When surface-hydroxylated m-HfO<sub>2</sub>(001) having 7.6 bridging hydroxyls (OH) per nm² and then taking up 0.9 HCl/nm² (1.05 nm² cell) is calculated with r²SCAN+rVV10 (remark: from a provisional projection), the mean ICOHP of the intact O–Hf back bonds before modification, for surface O bonded to 1 H of the added atoms is -6.67 eV and the mean ICOHP per intact O–Hf back bond in the modified surface, surface O carrying 1 added H is -4.34 eV.